DFT results

Q: What does MACE-MPA-0 (machine-learned potential) give for mu-phase Ta<sub>7</sub>Ni<sub>6</sub>?
A: The atomic volume is 15 Å³ per atom.